First-principles data

We ran ωB97X-D3(BJ) on the gas-phase reaction Pt(acac)2 + SiH₂Cl₂ → PtH(acac) + SiHCl₂OC(CH₃)(CHC(CH₃)(O)) (acac: acetylacetonate) and found that its Si-O distance (new bond, second product) is 1.72 angstrom, its Mayer bond order (MBO) of the newly formed Si–O bond in the second product is 1.53 and its Hirshfeld (stockholder) charge on the second product's Si atom is 0.37 e.
When an In atom (bonded to 5 O; 3.18 Å from the defect) at interstitial H (charge -1; as a hydroxyl; nearest metals In at 2.6 Å, In at 2.7 Å, In at 2.9 Å, In at 3.2 Å and In at 3.2 Å) in am-In₂O₃ is calculated with HSE06 on r2SCAN geometries (remark: such values missed their lab check, which had only other elements; a learned potential made the glass; metals trap two of the electrons, and in HSE06 such forms are almost never as stable as charge +1; includes a lasting rearrangement of the glass), the ¹¹⁵In quadrupolar coupling constant C_Q is 116 MHz.
When the complex formed by Hf at the Al position and Hf at the Al position in α-Al₂O₃ (R3̄c) (charge +1, spin 1/2, about D3 symmetry, nucleus: O with 2 Al at 1.87 Å and 2 Hf at 2.15 Å, 2.15 Å from the atom with the most spin, mean of 3 alike) is calculated with HSE, the site-projected net spin of p character (PAW sphere) is 0.016 electrons.
When an In atom (bonded to 4 O; 3.12 Å from the defect) at an O vacancy holding two H (charge +2; as one H on metal and a hydroxyl; the missing O was bonded to 1 In and 2 Ga; nearest metals Ga at 1.9 Å, In at 2.1 Å, Ga at 2.5 Å, In at 3.1 Å and Ga at 3.5 Å) in amorphous In-Ga-Zn-O (In:Ga:Zn = 2:3:1) is calculated with r²SCAN (remark: not checked against measurements; a learned potential made the glass; without the cell's charged background, about 0.2 eV higher per unit of positive charge; with the core hole its sign may differ), the initial-state ΔBE(In 1s) vs. the In mean in the defect-free film is 0.38 eV and the initial-state indium 1s core-electron binding energy minus that of the same atom without the defect is 0.16 eV.
When H_i near SiO₂ on polar-face 4H-SiC (model 3) (SiO₂/4H-SiC(0001) Si-face interface 1, 1.4 Å into the amorphous SiO₂, neighbours 1 C at q = +1 and 1 C at q = -1) is calculated with HSE (remark: one site in one model; its rebonding leaves an atom further out short of a bond; this method missed its lab check; includes rebonding), the vertical (0 → -1) level relative to the valence band maximum of 4H-SiC is 3.50 eV, the relaxation energy after the vertical transition from charge 0 to -1 is 0.73 eV, the vertical (-1 → 0) level relative to the valence band maximum of 4H-SiC is 1.67 eV, the relaxation energy after the vertical transition from charge -1 to 0 is 1.10 eV and the total mass-weighted displacement, 0/-1 is 2.9 amu^½ Å.
We ran r²SCAN on He at a vacancy trap on the C sublattice of TaC (Fm3̄m) (He coordinated by 3 Ta and 3 C) and found that its smallest ħω of the three localized He modes in a rigid host lattice is 47 meV, its second-lowest of the three local vibrational mode energies of He (host atoms fixed) is 47 meV and its vibrational quantum hν of He in a rigid host (stiffest of three modes) is 62 meV.
We ran HISS on Cr at the Ti position in rutile TiO₂ (M_tot = 1 μ_B at q = +1, M_tot = 2 μ_B at q = 0) (remark: depends on the cell's size; such values missed their lab check) and found that its vertical emission energy for radiative electron capture at charge state +1 is 2.15 eV.
We ran HSE06 on r2SCAN geometries on a Ga atom (bonded to 4 O; 3.37 Å from the defect) at an O vacancy holding one H (charge +1; as H on metal; the missing O was bonded to 2 In and 1 Ga; nearest metals Ga at 1.8 Å, In at 2.1 Å, In at 2.6 Å, In at 3.2 Å and In at 3.7 Å) in amorphous In-Ga-Zn-O (In:Ga:Zn = 3:1:1) (remark: such values missed their lab check; a learned potential made the glass) and found that its C_Q (e²qQ/h) of ⁷¹Ga is -16.5 MHz.
When Fe diffusing by the vacancy mechanism in OsAl (Pm3̄m) (substituting for Al, as a complex with a vacant Al site) is calculated with optB86b-vdW on r2SCAN geometries (remark: not checked against measurements; activation energies built on it missed their lab check), the migration barrier in all three dimensions is 4.08 eV and the highest transition-state energy among the impurity hops, referenced to the ground-state impurity–vacancy complex is 4.52 eV.
When V adatom on freestanding 1H-MoS₂ (monolayer) with one Mo atom substituted by Re is calculated with rev-vdW-DF2 on r2SCAN+rVV10 geometries (remark: not checked against measurements; a trap on the path costs more to leave; assumes that the spin changes freely), the through-plane migration barrier across the sheet from the landing site is 0.80 eV.
We ran rev-vdW-DF2 on CH₂ on Al/Rh-terminated RhAl(110) with 7.9 preadsorbed CH₃ per nm² (1.01 nm² of surface per periodic cell) and found that its net atoms-in-molecules (AIM) charge of the adsorbate is -0.93 e, its Δφ on adsorption is -0.27 eV and its top harmonic vibrational frequency of the adsorbed species is 2903 cm^-1.
When the reaction H2O(g) → OH* + H* (dissociative adsorption; OH goes to the Al atom and H to the Sb atom) at two bonded surface atoms (bare Al and bare Sb) on clean AlSb(110) (1.61 nm² cell) is calculated with RPBE//r2SCAN+rVV10 (remark: not checked against measurements), the adsorption energy before reaction (negative if bound) is -0.70 eV and the reaction energy with the separated reactants as the zero of energy, to the product is -0.48 eV.